Computed values

At the hybrid DFT (HSE06) level, H interstitial near the interface between Al2O3 and As-terminated GaAs(001) (7.3 Å into the GaAs from interface 2, the lower As-terminated (001) face of GaAs against Al2O3, bonded to 1 As + 1 Ga at charge +1, bonded to 1 Ga at charge -1) (remark: one site in one model; shallow levels aren't counted; its depth differs with its charge) shows a stable charge with the Fermi level at the VBM of GaAs of 1 e and a stable charge with the Fermi level at the CBM of GaAs of -1 e.